Computed values

[r2SCAN meta-GGA] YBiO₃ (R3c, no. 161): compression modulus = 48 GPa
[Meep, on r2SCAN] Re₇Mn₂Cu (P-6m2, no. 187), gap: HSE06, wavelength: 365, period: 100, width: 30, height: 150: ER of the wire-grid polarizer (WGP) at 365 nm = 39.2 dB, wire-grid polarizer transmittance at 365 nm = 64 %
[r2SCAN meta-GGA] CaPd₃O₆(021) (Cmmm, no. 65): surface formation energy = 1.1 J m-2
[HSE06 hybrid DFT] SiB₂S₃ (Im-3, no. 204): calculated energy band gap = 0.5 eV
[PBEsol, with independent particles] Bi₃Rh₃O₁₁ (Pn-3, no. 201), gap: HSE06, wavelength: 248, period: 100, width: 30, height: 150: film refractive index at 248 nm = 2.83, optical constant k of the film at 248 nm = 1.90
[the Boltzmann equation for a metal (on r2SCAN's electron-phonon coupling, with PBEsol's spin-orbit correction)] La₂AsTe (R-3m, no. 166), spin-orbit: if heavy: electron-phonon resistivity ρ_e-ph at T = 300 K = 28.76 μΩ-cm, r2SCAN electron-phonon resistivity at 300 K in the lowest-resistivity direction, including any SOC correction = 26.23 μΩ-cm, maximum-to-minimum directional resistivity ratio from r2SCAN with any spin-orbit coupling correction = 1.36, electron mean free path λ at 300 K (r2SCAN, with any SOC correction) = 8.3 nm, Drude relaxation time at 300 K (r2SCAN, with any spin-orbit correction) = 13.5 fs, ρ(300 K) for 8 nm × 8 nm wire (r2SCAN, SOC-corrected where applicable) = 52.2 μΩ-cm
[Boltzmann equation in r2SCAN+rVV10] ZnInPS (R3m), temperature: 300, grain: 20: κ_l,avg (300 K, phonon BTE, r2SCAN) = 15.42 W m⁻¹ K⁻¹, smallest principal value of the lattice thermal conductivity tensor at 300 K from the Boltzmann transport equation with r²SCAN = 14.67 W m⁻¹ K⁻¹, max-to-min anisotropy ratio of the phonon thermal conductivity at 300 K from r²SCAN BTE calculations = 1.15, average phonon linewidth-to-frequency ratio at 300 K from the Boltzmann transport equation with r2SCAN = 1.93 %, relative coherence contribution to the lattice thermal conductivity at 300 K (BTE, r2SCAN) = 0.51 %, average lattice thermal conductivity at 300 K for a grain size of 20 nm (r2SCAN+rVV10) = 2.84 W m⁻¹ K⁻¹
[r2SCAN meta-GGA] Sc3ON (R-3): compression modulus = 138 GPa
[r2SCAN meta-GGA] Ti5ON4 (P63/mmc): average volume per atom = 10 Å³/atom
[r2SCAN+rVV10] Pb₂Se₅ (C2, no. 5): compression modulus = 23 GPa
[Boltzmann equation in r2SCAN] AlAsO4 (Cmmm), temperature: 300: κ_l,avg (300 K, phonon BTE, r2SCAN) = 49.52 W m⁻¹ K⁻¹, smallest principal value of the lattice thermal conductivity tensor at 300 K from the Boltzmann transport equation with r²SCAN = 27.01 W m⁻¹ K⁻¹, max-to-min anisotropy ratio of the phonon thermal conductivity at 300 K from r²SCAN BTE calculations = 2.52, average phonon linewidth-to-frequency ratio at 300 K from the Boltzmann transport equation with r2SCAN = 0.79 %, relative coherence contribution to the lattice thermal conductivity at 300 K (BTE, r2SCAN) = 0.69 %
[HSE06 hybrid DFT] NbSbO5 (Cmcm): calculated lowest direct bandgap = 4.34 eV, calculated E_g^SOC = 4.10 eV, density = 5.15 g/cc, E_compound − E_competing phases = 13 meV atom⁻¹
[r2SCAN+U] SrCrF₄ (I4/mcm, no. 140) (remark: the magnetic order is undecided): maximum on-site magnetic moment = 3.07 Bohr magnetons, magnetization = 0.53 T, energetic preference for ferromagnetism over the lowest-lying alternative ordering = 0.0 meV per magnetic atom
[r2SCAN meta-GGA] Li₁₁MgSi₄ (P-43m, no. 215): density = 1.47 g/cc, E_compound − E_competing phases = 42 meV atom⁻¹, cohesive energy = 2.60 eV/atom, DOS at E_F = 0.30 per eV per atom
[r2SCAN meta-GGA] InGa12AlN14 (Pmc21): density = 6.03 g/cc, E_compound − E_competing phases = 11 meV atom⁻¹, cohesive energy = 4.50 eV/atom
[phonons alone in PBEsol, at 300 K] PbSc₃Te₆ (C2/m, no. 12): electron mean free path λ (300 K) = 11.5 nm